Simulation summary

Y₃Ge₂Si₂ [P1̄, No. 2]; vdW-DF-C09; D(E) averaged from about 0.4 eV below to about 0.4 eV above E_F: 0.422 states/eV per atom
La₃Ir₄P₄ [Immm, No. 71]; TM; D(E) averaged from about 0.4 eV below to about 0.4 eV above E_F: 0.403 states/eV per atom